First-principles data

Calculations on CdMgSeTe (P3m1, #156) with DFT-PBEsol (remark: doubtful) yield a static dielectric constant of 9.5.

Calculations on TaHfCSi (P4/mmm, #123) with MACE-MPA-0 (machine-learned potential) yield a lowest optical phonon at the zone centre (negative if imaginary) of -110.0 cm⁻¹.

With DFT-PBE, we obtain for NiPtGeSi (P21/m, #11) a shortest distance from Ni to its first shell of neighbours of 2.365 Å and a longest distance from Ni to its first shell of neighbours of 2.775 Å.

With DFT-PBE, we obtain for WMoGe2Si2 (P4mm) (-0.5% uniaxial strain along [110]) a lattice constant a of 3.274 Å, a lattice constant c of 8.096 Å, a density of 9.209 g/cm³, a mean distance to the nearest neighbour of 2.642 Å, a shortest distance from Si to its first shell of neighbours of 2.636 Å and a longest distance from Si to its first shell of neighbours of 2.773 Å.